DFT results

* freestanding Hf0.5Zr0.5O2 membrane with (101) faces and 6 cation layers, derived from the tetragonal P42/nmc polymorph, indexed on a 3.6 × 3.6 × 5.2 Å cell, Hf/Zr in alternating planes, bare, 2 Ga_Hf + 1 V_O per 45 Å² cell, dopants in the middle layers: r2SCAN+rVV10 (remark: not checked against measurements; the doped film is only metastable) mean Δ bond vector, doped vs undoped, cation layer 1 from the surface, symmetrized over both faces 0.15 Å, mean Δ bond vector, doped vs undoped, cation layer 2 from the surface, symmetrized over both faces 0.16 Å, mean Δ bond vector, doped vs undoped, cation layer 3 from the surface, symmetrized over both faces 0.42 Å
* M-phase (P21/c) Hf0.5Zr0.5O2 (001) film with 6 layers of metal ions and vacuum on both sides, Hf and Zr in alternate planes, 2×1 cell, bare, doped with 1 Y for Hf and 1 interstitial H per 53 Å² cell, dopants in the second cation layer at the face with the lower vacuum level before doping: r2SCAN+rVV10 (remark: not checked against measurements; includes a move of the H to the surface) mean change on doping in the bond vectors of cation layer 1, counted from the face with the higher vacuum level before doping 0.01 Å, mean change on doping in the bond vectors of cation layer 2, counted from the face with the higher vacuum level before doping 0.01 Å, mean change on doping in the bond vectors of cation layer 3, counted from the face with the higher vacuum level before doping 0.02 Å, mean change on doping in the bond vectors of cation layer 4, counted from the face with the higher vacuum level before doping 0.06 Å, mean change on doping in the bond vectors of cation layer 5, counted from the face with the higher vacuum level before doping 0.13 Å, mean change on doping in the bond vectors of cation layer 6, counted from the face with the higher vacuum level before doping 0.18 Å
* unsupported 6-cation-layer (001) slab cleaved from ferroelectric o-Hf0.5Zr0.5O2 (Pca21), c-axis polar, Hf and Zr planes alternating, (1×2) cell, 2 OH⁻ adsorbed at the positive polar face and 2 H⁺ at the negative polar face, 2 Sm substituted for Hf and 1 O vacancy in each 53 Å² cell, dopants in the first cation layer of the positive polar face: r2SCAN+rVV10 (remark: not checked against measurements; includes a lasting rearrangement of the host) mean doping-induced bond-vector change in cation layer 1 from the positive polar face 0.53 Å, mean doping-induced bond-vector change in cation layer 2 from the positive polar face 0.21 Å, mean doping-induced bond-vector change in cation layer 3 from the positive polar face 0.06 Å, mean doping-induced bond-vector change in cation layer 4 from the positive polar face 0.02 Å, mean doping-induced bond-vector change in cation layer 5 from the positive polar face 0.01 Å, mean doping-induced bond-vector change in cation layer 6 from the positive polar face 0.00 Å
* a free-standing (101) film of 6 cation layers cut from tetragonal (P42/nmc) HfO2, indexed on a 3.6 × 3.6 × 5.2 Å cell, bare, doped with 1 Ti for Hf per 45 Å² cell, dopants in the outermost cation layer: r2SCAN+rVV10 (remark: not checked against measurements; includes the doped film's leaving its phase) average change in bond vectors upon doping, cation layer 1 counted from the surface near the dopants 0.56 Å, average change in bond vectors upon doping, cation layer 2 counted from the surface near the dopants 0.48 Å, average change in bond vectors upon doping, cation layer 3 counted from the surface near the dopants 0.48 Å, average change in bond vectors upon doping, cation layer 4 counted from the surface near the dopants 0.49 Å, average change in bond vectors upon doping, cation layer 5 counted from the surface near the dopants 0.50 Å, average change in bond vectors upon doping, cation layer 6 counted from the surface near the dopants 0.48 Å
* a free-standing (-111) film of 6 cation layers cut from monoclinic (P21/c) HfO2, bare, doped with 2 Gd for Hf and 1 O vacancy per 44 Å² cell, dopants in the middle layers: r2SCAN+rVV10 (remark: not checked against measurements) mean Δ bond vector, doped vs undoped, cation layer 1 from the surface, symmetrized over both faces 0.08 Å, mean Δ bond vector, doped vs undoped, cation layer 2 from the surface, symmetrized over both faces 0.13 Å, mean Δ bond vector, doped vs undoped, cation layer 3 from the surface, symmetrized over both faces 0.28 Å
* unsupported 6-cation-layer (100) slab cleaved from ferroelectric o-Hf0.5Zr0.5O2 (Pca21), polar axis c, Hf and Zr in alternate planes, 1×2 cell, bare, doped with 1 La for Hf and 1 F for O per 51 Å² cell, dopants in the outermost cation layer at the face with the lower vacuum level before doping: r2SCAN+rVV10 (remark: not checked against measurements; the doped film is only metastable) mean change on doping in the bond vectors of cation layer 1, counted from the face with the higher vacuum level before doping 0.00 Å, mean change on doping in the bond vectors of cation layer 2, counted from the face with the higher vacuum level before doping 0.01 Å, mean change on doping in the bond vectors of cation layer 3, counted from the face with the higher vacuum level before doping 0.01 Å, mean change on doping in the bond vectors of cation layer 4, counted from the face with the higher vacuum level before doping 0.03 Å, mean change on doping in the bond vectors of cation layer 5, counted from the face with the higher vacuum level before doping 0.12 Å, mean change on doping in the bond vectors of cation layer 6, counted from the face with the higher vacuum level before doping 0.32 Å
* M-phase (P21/c) ZrO2 (111) film with 6 layers of metal ions and vacuum on both sides, bare slab, 2 Y_Zr + 1 V_O per 49 Å² cell, Y in the topmost cation layer: r2SCAN+rVV10 (remark: not checked against measurements) average change in bond vectors upon doping, cation layer 1 counted from the surface near the dopants 0.42 Å, average change in bond vectors upon doping, cation layer 2 counted from the surface near the dopants 0.17 Å, average change in bond vectors upon doping, cation layer 3 counted from the surface near the dopants 0.04 Å, average change in bond vectors upon doping, cation layer 4 counted from the surface near the dopants 0.01 Å, average change in bond vectors upon doping, cation layer 5 counted from the surface near the dopants 0.01 Å, average change in bond vectors upon doping, cation layer 6 counted from the surface near the dopants 0.00 Å
* a free-standing (001) film of 6 cation layers cut from polar orthorhombic (Pca21) ZrO2, polar axis c, 1×2 cell, with 2 × (OH⁻ added on the positive face and H⁺ added on the negative face), doped with 1 Si for Zr per 53 Å² cell, dopants in the middle layers: r2SCAN+rVV10 (remark: not checked against measurements) mean doping-induced bond-vector change in cation layer 1 from the positive polar face 0.05 Å, mean doping-induced bond-vector change in cation layer 2 from the positive polar face 0.07 Å, mean doping-induced bond-vector change in cation layer 3 from the positive polar face 0.24 Å, mean doping-induced bond-vector change in cation layer 4 from the positive polar face 0.35 Å, mean doping-induced bond-vector change in cation layer 5 from the positive polar face 0.15 Å, mean doping-induced bond-vector change in cation layer 6 from the positive polar face 0.10 Å
* unsupported 6-cation-layer (001) slab cleaved from ferroelectric o-Hf0.5Zr0.5O2 (Pca21), polar c axis, alternate Hf and Zr layers, 1 × 2 in-plane cell, OH⁻/H⁺ passivation (2 of each, OH⁻ on the positive face, H⁺ on the negative face), 2 Sc-for-Hf substitution and 1 O vacancy per 53 Å² cell, dopants in the middle of the film: r2SCAN+rVV10 (remark: not checked against measurements) mean doping-induced bond-vector change in cation layer 1 from the positive polar face 0.03 Å, mean doping-induced bond-vector change in cation layer 2 from the positive polar face 0.04 Å, mean doping-induced bond-vector change in cation layer 3 from the positive polar face 0.16 Å, mean doping-induced bond-vector change in cation layer 4 from the positive polar face 0.31 Å, mean doping-induced bond-vector change in cation layer 5 from the positive polar face 0.50 Å, mean doping-induced bond-vector change in cation layer 6 from the positive polar face 0.48 Å
* a free-standing (101) film of 6 cation layers cut from tetragonal (P42/nmc) ZrO2, indexed on a 3.6 × 3.6 × 5.2 Å cell, bare, doped with 1 Sr for Zr and 1 O vacancy per 45 Å² cell, dopants in the middle layers: r2SCAN+rVV10 (remark: not checked against measurements; the doped film is only metastable) mean Δ bond vector, doped vs undoped, cation layer 1 from the surface, symmetrized over both faces 0.23 Å, mean Δ bond vector, doped vs undoped, cation layer 2 from the surface, symmetrized over both faces 0.29 Å, mean Δ bond vector, doped vs undoped, cation layer 3 from the surface, symmetrized over both faces 0.31 Å
* freestanding (110)-oriented rutile TiO2 (P42/mnm) film 6 cation layers thick, 2×1 cell, bare, 1 Ge_Ti per 38 Å² cell, dopants in the middle layers: r2SCAN+rVV10 (remark: not checked against measurements) mean Δ bond vector, doped vs undoped, cation layer 1 from the surface, symmetrized over both faces 0.01 Å, mean Δ bond vector, doped vs undoped, cation layer 2 from the surface, symmetrized over both faces 0.01 Å, mean Δ bond vector, doped vs undoped, cation layer 3 from the surface, symmetrized over both faces 0.03 Å
* a free-standing (110) film of 6 cation layers cut from rutile (P42/mnm) GeO2, 2×1 cell, bare, doped with 2 Y for Ge and 1 O vacancy per 36 Å² cell, dopants in the second cation layer: r2SCAN+rVV10 (remark: not checked against measurements) average change in bond vectors upon doping, cation layer 1 counted from the surface near the dopants 0.22 Å, average change in bond vectors upon doping, cation layer 2 counted from the surface near the dopants 1.01 Å, average change in bond vectors upon doping, cation layer 3 counted from the surface near the dopants 0.10 Å, average change in bond vectors upon doping, cation layer 4 counted from the surface near the dopants 0.02 Å, average change in bond vectors upon doping, cation layer 5 counted from the surface near the dopants 0.01 Å, average change in bond vectors upon doping, cation layer 6 counted from the surface near the dopants 0.01 Å
* freestanding (110)-oriented rutile TiO2 (P42/mnm) film 6 cation layers thick, 2×1 cell, bare faces, 1 calcium in place of titanium and 1 oxygen vacancy per 38 Å² cell, dopants in the middle layers: r2SCAN+rVV10 (remark: not checked against measurements) mean Δ bond vector, doped vs undoped, cation layer 1 from the surface, symmetrized over both faces 0.01 Å, mean Δ bond vector, doped vs undoped, cation layer 2 from the surface, symmetrized over both faces 0.04 Å, mean Δ bond vector, doped vs undoped, cation layer 3 from the surface, symmetrized over both faces 0.38 Å
* unsupported 6-cation-layer HfO2 (001) slab cleaved from the antipolar Pbca phase, hkl with respect to a = 10.0 Å, b = 5.2 Å, c = 5.0 Å, bare surfaces, 1 Al on Hf sites and 1 interstitial H per 52 Å² supercell, dopants in the first cation layer: r2SCAN+rVV10 (remark: not checked against measurements) average change in bond vectors upon doping, cation layer 1 counted from the surface near the dopants 0.21 Å, average change in bond vectors upon doping, cation layer 2 counted from the surface near the dopants 0.11 Å, average change in bond vectors upon doping, cation layer 3 counted from the surface near the dopants 0.04 Å, average change in bond vectors upon doping, cation layer 4 counted from the surface near the dopants 0.02 Å, average change in bond vectors upon doping, cation layer 5 counted from the surface near the dopants 0.01 Å, average change in bond vectors upon doping, cation layer 6 counted from the surface near the dopants 0.00 Å
* M-phase (P21/c) HfO2 (-111) film with 6 layers of metal ions and vacuum on both sides, bare termination, 44 Å² cell containing 1 Nb in place of Hf and 1 N in place of O, at the outermost cation layer: r2SCAN+rVV10 (remark: not checked against measurements) average change in bond vectors upon doping, cation layer 1 counted from the surface near the dopants 0.08 Å, average change in bond vectors upon doping, cation layer 2 counted from the surface near the dopants 0.04 Å, average change in bond vectors upon doping, cation layer 3 counted from the surface near the dopants 0.01 Å, average change in bond vectors upon doping, cation layer 4 counted from the surface near the dopants 0.01 Å, average change in bond vectors upon doping, cation layer 5 counted from the surface near the dopants 0.00 Å, average change in bond vectors upon doping, cation layer 6 counted from the surface near the dopants 0.00 Å
* 7-cation-layer α-Al2O3(0001) slab (corundum, R-3c) in vacuum, bare (2×2) cell, 1 Ga_Al per 78 Å², dopants in the outermost cation layer, indexed on a 4.8 × 4.8 × 13.0 Å cell: r2SCAN+rVV10 (remark: not checked against measurements) average change in bond vectors upon doping, cation layer 1 counted from the surface near the dopants 0.02 Å, average change in bond vectors upon doping, cation layer 2 counted from the surface near the dopants 0.01 Å, average change in bond vectors upon doping, cation layer 3 counted from the surface near the dopants 0.00 Å, average change in bond vectors upon doping, cation layer 4 counted from the surface near the dopants 0.00 Å, average change in bond vectors upon doping, cation layer 5 counted from the surface near the dopants 0.00 Å, average change in bond vectors upon doping, cation layer 6 counted from the surface near the dopants 0.00 Å
* M-phase (P21/c) ZrO2 (001) film with 6 layers of metal ions and vacuum on both sides, 2×1 cell, bare, 2 Nd on Zr sites and 1 O vacancy per 54 Å² cell, dopants in the outermost cation layer: r2SCAN+rVV10 (remark: not checked against measurements; includes a lasting rearrangement of the host) average change in bond vectors upon doping, cation layer 1 counted from the surface near the dopants 1.17 Å, average change in bond vectors upon doping, cation layer 2 counted from the surface near the dopants 0.33 Å, average change in bond vectors upon doping, cation layer 3 counted from the surface near the dopants 0.15 Å, average change in bond vectors upon doping, cation layer 4 counted from the surface near the dopants 0.08 Å, average change in bond vectors upon doping, cation layer 5 counted from the surface near the dopants 0.04 Å, average change in bond vectors upon doping, cation layer 6 counted from the surface near the dopants 0.03 Å
* M-phase (P21/c) HfO2 (001) film with 6 layers of metal ions and vacuum on both sides, 2×1 cell, bare, 2 Sm on Hf sites and 1 O vacancy per 53 Å² cell, dopants in the outermost cation layer: r2SCAN+rVV10 (remark: not checked against measurements; includes a lasting rearrangement of the host) average change in bond vectors upon doping, cation layer 1 counted from the surface near the dopants 0.84 Å, average change in bond vectors upon doping, cation layer 2 counted from the surface near the dopants 0.22 Å, average change in bond vectors upon doping, cation layer 3 counted from the surface near the dopants 0.09 Å, average change in bond vectors upon doping, cation layer 4 counted from the surface near the dopants 0.04 Å, average change in bond vectors upon doping, cation layer 5 counted from the surface near the dopants 0.03 Å, average change in bond vectors upon doping, cation layer 6 counted from the surface near the dopants 0.02 Å
* unsupported 6-cation-layer (100) slab cleaved from ferroelectric o-ZrO2 (Pca21), polar c axis, 1×2 surface cell (51 Å²), unpassivated, 1 Ca_Zr + 1 V_O per cell, Ca in the subsurface (second) cation layer: r2SCAN+rVV10 (remark: not checked against measurements) average change in bond vectors upon doping, cation layer 1 counted from the surface near the dopants 0.69 Å, average change in bond vectors upon doping, cation layer 2 counted from the surface near the dopants 0.68 Å, average change in bond vectors upon doping, cation layer 3 counted from the surface near the dopants 0.19 Å, average change in bond vectors upon doping, cation layer 4 counted from the surface near the dopants 0.05 Å, average change in bond vectors upon doping, cation layer 5 counted from the surface near the dopants 0.02 Å, average change in bond vectors upon doping, cation layer 6 counted from the surface near the dopants 0.01 Å
* M-phase (P21/c) HfO2 (-111) film with 6 layers of metal ions and vacuum on both sides, 2 × H2O on each surface, 2 Y replacing Hf with 1 O vacancy per 44 Å², dopants in the midplane layers: r2SCAN+rVV10 (remark: not checked against measurements) mean Δ bond vector, doped vs undoped, cation layer 1 from the surface, symmetrized over both faces 0.06 Å, mean Δ bond vector, doped vs undoped, cation layer 2 from the surface, symmetrized over both faces 0.11 Å, mean Δ bond vector, doped vs undoped, cation layer 3 from the surface, symmetrized over both faces 0.27 Å
* freestanding Hf0.5Zr0.5O2 membrane with (101) faces and 6 cation layers, derived from the tetragonal P42/nmc polymorph, indexed on a 3.6 × 3.6 × 5.2 Å cell, Hf and Zr in alternate planes, bare, 1 Mg for Hf and 1 O vacancy per 45 Å² cell, dopants in the outermost cation layer: r2SCAN+rVV10 (remark: not checked against measurements; the doped film is only metastable) average change in bond vectors upon doping, cation layer 1 counted from the surface near the dopants 0.52 Å, average change in bond vectors upon doping, cation layer 2 counted from the surface near the dopants 0.22 Å, average change in bond vectors upon doping, cation layer 3 counted from the surface near the dopants 0.05 Å, average change in bond vectors upon doping, cation layer 4 counted from the surface near the dopants 0.01 Å, average change in bond vectors upon doping, cation layer 5 counted from the surface near the dopants 0.01 Å, average change in bond vectors upon doping, cation layer 6 counted from the surface near the dopants 0.02 Å